Within PBE, SiSn (space group I-4m2) is found to have an average DOS within approximately ±0.2 eV of the Fermi level of 0.417 states/eV per atom and a mean Fermi velocity ⟨vF⟩ of 12.24 10⁵ m/s.